Calculated properties

Within optB88-vdW, an atomically thin sheet of 3R-niobium disulfide (layer count 5) is found to have a DOS within ~0.2 eV of EF of 0.970 states/eV per atom.